surface step CH$_3$OH* + Br* → CH$_3$O* + HBr* on the (110) face of molybdenum by RPBE//rev-vdW-DF2 (remark: not checked against measurements) -> ΔE$_r$ (each adsorbed species calculated separately) 1.19 eV
reaction CH$_2$CHCH* → C$_2$H$_2$* + CH$_2$* on Si-terminated IrSi(011) (axes b < a < c) by rev-vdW-DF2 (remark: not checked against measurements) -> ΔE$_r$ (each adsorbed species calculated separately) 0.60 eV